{"compound": "SbSeCl", "space_group": "R-3m", "system": "2D slab, 5-layer slab", "method": "HSE12+SOC", "remark": "doubtful", "electron affinity [eV]": 5.3}
{"compound": "Ge3Si3N8", "space_group": "R3", "system": "In substituting for Ge, 1 in 6", "method": "DFT (r2SCAN)", "lattice parameter a [Å]": 9.486, "lattice parameter c [Å]": 5.787, "⟨d⟩ from the doped site to its 4 NNs [Å]": 2.064, "ΔV/V (per-atom volumes) [%]": 3.596}
{"compound": "Co2Pd6Ni(100) surface", "space_group": "Fmmm", "system": "7.6 Å thick film", "method": "DFT (r2SCAN)", "surface energy per unit area [J/m2]": 1.8}
{"compound": "K3Cu3As2", "space_group": "R-3m", "system": "neutral potassium-site vacancy (V_K) (14-fold site), 32-atom supercell, referenced to the pure elements", "method": "PET-OMat-S (machine-learned potential)", "formation energy E_f [eV]": 1.0}
{"compound": "BaIn", "space_group": "Cmcm", "system": "(010) surface, 6.2 Å film", "method": "DFT (r2SCAN)", "remark": "doubtful", "near-Fermi-level density of states (DOS, window half-width ≈ 0.2 eV) [states/eV per atom]": 0.427}
{"compound": "C15 TiCo2", "space_group": "Fd-3m", "system": "Pt substituting for Co, 1 in 16", "method": "AM05", "remark": "doubtful: it includes the strain energy of another functional's geometry", "energy of substitution [eV]": -0.3}
{"compound": "Sn3PtS4Se4", "space_group": "P1", "system": "neutral selenium-site vacancy (V_Se) (site 1 of 4), periodic cell with 24 atoms", "method": "OFR2", "calculated widest band gap in the vicinity of the Fermi level [eV]": 0.692, "calculated energy gap between occupied and unoccupied states [eV]": 0.692}
{"compound": "Mg2NiO3(11-20) surface", "space_group": "P-3m1", "system": "8.9 Å thick film", "method": "DFT-PBEsol", "magnetization M [Bohr magnetons per atom]": 0.3}
{"compound": "VWGe4(101) surface", "space_group": "P4/mmm", "system": "9.1 Å thick film", "method": "rev-vdW-DF2", "near-Fermi-level density of states (DOS, window half-width ≈ 0.2 eV) [states/eV per atom]": 0.637}
{"compound": "Zr8C5N3", "space_group": "R-3m", "system": "phosphorus on the carbon site (P_C) (site 1 of 3), 20% P doping", "method": "DFT (r2SCAN)", "near-Fermi-level density of states (DOS, window half-width ≈ 0.4 eV) [states/eV per atom]": 0.258}
{"compound": "Co5Ni2(001) surface", "space_group": "C2/m", "system": "10.8 Å thick film", "method": "r²SCAN+rVV10", "remark": "doubtful: it includes the strain energy of another functional's geometry", "surface energy per unit area [J/m2]": 3.0}
{"compound": "Ti2NiPd", "space_group": "Cmmm", "method": "DFT-PBEsol", "near-Fermi-level density of states (DOS, window half-width ≈ 0.4 eV) [states/eV per atom]": 1.218, "VRH shear modulus G [GPa]": 52.74, "E_VRH [GPa]": 143.7, "isotropic Poisson ratio (VRH)": 0.362, "polycrystalline longitudinal elastic wave velocity v_l [km s⁻¹]": 5.607, "polycrystalline shear wave velocity [km s⁻¹]": 2.608}